With WC, we obtain for the Hf-Zr-Co-Zn compound Hf$_3$ZrCo$_4$Zn$_2$ in C2, #5 a DOS within ~0.4 eV of E$_F$ of 0.857 states/eV per atom.
With optB86b-vdW, we obtain for ordered Sn$_{0.6}$Si$_{0.1}$Ge$_{0.3}$ in Imm2, #44 a DOS within ~0.4 eV of E$_F$ of 0.136 states/eV per atom.
Calculations on a neutral Rh-on-In antisite defect (site 3 of 3) in Ca-Rh-In compound Ca$_2$RhIn$_8$ in P4/mmm, #123 (33-atom cell) with GGA-PBEsol yield a DOS within ~0.4 eV of E$_F$ of 0.441 states/eV per atom.
With optPBE-vdW, we obtain for Si on the C site in B1 tantalum carbide (1 in 27) a DOS within ~0.4 eV of E$_F$ of 0.329 states/eV per atom.
With r²SCAN, we obtain for a neutral Y vacancy in YFe3Ni2 in P6/mmm (36-atom cell) a DOS within ~0.4 eV of E$_F$ of 0.788 states/eV per atom, a spin polarization near E$_F$ of -64.30 %, a total magnetization of the cell of 53.92 μB and a maximum site-projected spin moment of 2.929 μB.
With OFR2, we obtain for a neutral Mn-on-Pd antisite (site 1 of 5) in MgMnPd14 in P4/mmm (32-atom cell) a DOS within ~0.4 eV of E$_F$ of 1.073 states/eV per atom, a spin polarization near E$_F$ of -2.34 %, a total magnetization of the cell of 16.27 μB and a maximum site-projected spin moment of 4.053 μB.
With HSE, we obtain for Zr$_4$GaSi (zirconium gallium silicide) in I422, #97 a DOS within ~0.4 eV of E$_F$ of 0.635 states/eV per atom.
With SOGGA11, we obtain for Zn on the Cu site (5-fold site) in Sr-Cu-In-Sn compound Sr$_2$Cu$_3$InSn$_4$ in P$\bar{4}$m2, #115 (1 in 12) a DOS within ~0.4 eV of E$_F$ of 0.311 states/eV per atom.
Calculations on a neutral Pd vacancy (site 6 of 7) in Pd11In5 in P2/m (32-atom cell) with r²SCAN yield a DOS within ~0.4 eV of E$_F$ of 0.318 states/eV per atom.
With GGA-PBEsol, we obtain for a neutral vacant Si site (site 1 of 3) in La$_2$RhNi$_3$Si$_4$ (lanthanum rhodium nickel silicide) in P$\bar{4}$m2, #115 (30-atom cell) a DOS within ~0.4 eV of E$_F$ of 0.635 states/eV per atom.
Calculations on the Ta-W compound Ta$_3$W in P4/mmm, #123 with mTASK yield a DOS within ~0.4 eV of E$_F$ of 0.975 states/eV per atom.
With optPBE-vdW, we obtain for In$_2$Ga$_2$N$_3$As in P3m1, #156 a DOS within ~0.4 eV of E$_F$ of 0.081 states/eV per atom.
Calculations on a neutral Pt-on-Nb antisite defect in Nb-Mn-Pt compound Nb$_2$Mn$_3$Pt in R$\bar{3}$m, #166 (24-atom cell) with HSE yield a DOS within ~0.4 eV of E$_F$ of 0.593 states/eV per atom.
With r²SCAN+D3(BJ), we obtain for copper aluminate (CuAl$_2$O$_4$) in Fd$\bar{3}$m, #227 a DOS within ~0.4 eV of E$_F$ of 0.424 states/eV per atom, a spin polarization near E$_F$ of -97.00 % and a maximum site-projected spin moment of 0.673 μB.
Calculations on Nb$_6$C$_3$N in R3, #146 with r²SCAN+SOC yield a DOS within ~0.4 eV of E$_F$ of 0.423 states/eV per atom.
With HSE, we obtain for Na substituting for Ga in D019 Fe3Ga in P63/mmc (1 in 6) a DOS within ~0.4 eV of E$_F$ of 0.343 states/eV per atom, a spin polarization near E$_F$ of -34.14 %, a total magnetization of the cell of 52.45 μB and a maximum site-projected spin moment of 3.109 μB.
Calculations on Cu on the Ru site in SrRu$_2$P$_2$ (strontium ruthenium phosphide) in I4/mmm, #139 (1 in 10) with r²SCAN+rVV10 yield a DOS within ~0.4 eV of E$_F$ of 0.351 states/eV per atom.
Calculations on a neutral vacant Ta site (site 1 of 2) in Ta$_2$Mo$_3$CrC$_6$ (tantalum molybdenum chromium carbide) in P3m1, #156 (48-atom cell) with r²SCAN yield a DOS within ~0.4 eV of E$_F$ of 0.379 states/eV per atom.
Calculations on C on the P site in Ti$_2$PBi in P6$_3$/mmc, #194 (1 in 8) with r²SCAN+SOC yield a DOS within ~0.4 eV of E$_F$ of 0.584 states/eV per atom.
With GGA-PBEsol, we obtain for Pb on the In site in Ba$_3$InO (barium indium oxide) in R$\bar{3}$m, #166 (1 in 7) a DOS within ~0.4 eV of E$_F$ of 0.726 states/eV per atom.
With r²SCAN+rVV10, we obtain for C on the N site (site 2 of 2) in Ti$_4$N$_3$ (titanium nitride) in I4/mmm, #139 (16.7% C) a DOS within ~0.4 eV of E$_F$ of 0.541 states/eV per atom.
With r²SCAN, we obtain for a neutral Ag interstitial in SrMg3Ag2 in P6/mmm (36-atom cell) a DOS within ~0.4 eV of E$_F$ of 0.475 states/eV per atom.
With HSE, we obtain for Cu on the Au site in La-Y-Au-Zn compound LaYAuZn in F$\bar{4}$3m, #216 (1 in 8) a DOS within ~0.4 eV of E$_F$ of 0.657 states/eV per atom.
Calculations on Pd substituting for Ni (11-fold site) in Ni2Sn in P63/mmc (1 in 24) with GGA-PBEsol yield a DOS within ~0.4 eV of E$_F$ of 0.594 states/eV per atom.